{"formula": "SnGeSeTe(010) slab", "sg": "Cc, #9", "case": "8.4 Å film", "xc": "PBEsol", "EA [eV]": 4.16}
{"formula": "Ga3NPSb", "sg": "Cm", "case": "(010) surface, 3.7 Å film", "xc": "HSE06", "EA [eV]": 3.38}
{"formula": "ZnB2C8N8", "case": "isolated sheet", "xc": "HSE06", "EA [eV]": 3.91}
{"formula": "ordered Ga0.5Al0.5P(11-20) slab", "sg": "R-3m, #166", "case": "5.8 Å film", "xc": "PBEsol", "EA [eV]": 4.85}
{"formula": "RbCaCO3F(11-20) slab", "sg": "P-6m2, #187", "case": "5.1 Å film", "xc": "r²SCAN+D3(BJ)-ATM", "EA [eV]": 1.13}
{"formula": "MgGaNO(100) slab", "sg": "Pca21, #29", "case": "14.0 Å film", "xc": "HISS", "EA [eV]": 2.50}
{"formula": "InGa4P4Sb(100) slab", "sg": "Imm2, #44", "case": "7.9 Å film", "xc": "MS-B86bl", "EA [eV]": 3.77}
{"formula": "KAuBr3", "case": "(100) film, about 11 Å thick (on the ordered crystal's own axes)", "xc": "optB88-vdW", "EA [eV]": 5.11}
{"formula": "FrMnBr3(10-10) slab", "sg": "P63/mmc, #194", "case": "19.8 Å film", "xc": "HSE12s", "remark": "not the ground state", "EA [eV]": 1.58}
{"formula": "ScIn2GaN4(010) slab", "sg": "Cm, #8", "case": "6.4 Å film", "xc": "r²SCAN+D3(BJ)-ATM", "EA [eV]": 4.23}
{"formula": "CeH2P2O6", "sg": "P-3m1", "case": "sheet, 3 layers", "xc": "r²SCAN+D3(BJ)", "EA [eV]": 5.32}
{"formula": "GaAlSSe2(010) slab", "sg": "Cc, #9", "case": "11.5 Å film", "xc": "r2SCAN", "EA [eV]": 3.72}
{"formula": "Rb2PdH4", "sg": "I4/mmm", "case": "(100) surface, 12.0 Å film", "xc": "HSE06", "EA [eV]": 1.65}
{"formula": "RbNaCdO2", "case": "(001)-oriented film, about 7 Å thick (on the ordered crystal's own axes), with Cs for the outermost Rb", "xc": "HISS", "EA [eV]": 1.41}
{"formula": "K2PdF3Br", "sg": "Amm2", "case": "(010) surface, 14.8 Å film", "xc": "HISS+SOC", "EA [eV]": 2.86}
{"formula": "Sr2SnI6", "sg": "C2/m, #12", "case": "isolated sheet, 1 layer", "xc": "r²SCAN+D3(BJ)", "EA [eV]": 3.48}
{"formula": "ordered In0.8Ga0.2As(100) slab", "sg": "I-4m2, #119", "case": "6.4 Å film", "xc": "LDA", "EA [eV]": 4.66}
{"formula": "SnSe2", "sg": "R-3m, #166", "case": "isolated sheet, 1 layer", "observed": "SnSe2 (P-3m1): electron affinity = 5.18 eV (n-type)", "xc": "r²SCAN+D3(BJ)", "EA [eV]": 5.21}
{"formula": "Sn2SiGe3", "sg": "I-4m2", "case": "(100) surface, 4.2 Å film, hydrogen-capped", "xc": "PBEsol", "EA [eV]": 3.61}
{"formula": "RhGaSe3", "case": "sheet", "xc": "SCAN", "EA [eV]": 4.69}
{"formula": "Cr2InCl6(11-20) slab", "sg": "P-31m, #162", "case": "12.4 Å film", "xc": "r2SCAN", "EA [eV]": 5.63}
{"formula": "CaSn2Te3", "case": "(001)-oriented film, about 13 Å thick ({110} on the underlying cubic axes)", "xc": "LDA", "EA [eV]": 4.79}
{"formula": "Mg2CdS2Se(010) slab", "sg": "Cmc21, #36", "case": "7.1 Å film", "xc": "PBEsol", "EA [eV]": 3.77}
{"formula": "Sn2NiF6", "case": "isolated sheet", "xc": "PBEsol", "EA [eV]": 4.84}